DFT results

Calculations on Mg4IrIn3 in P4/mmm with r2SCAN yield a Bader partial charge averaged over Mg sites of 1.50 e, a Bader partial charge averaged over Ir sites of -2.38 e and a Bader partial charge averaged over In sites of -1.20 e.